Calculated properties

formula	space group	system	theory	remark	calculated bandgap energy [eV]
C$_{26}$H$_{10}$N$_4$	P$\bar{1}$, #2	at 8 GPa	rVV10	doubtful: the cell isn't fully relaxed	0.32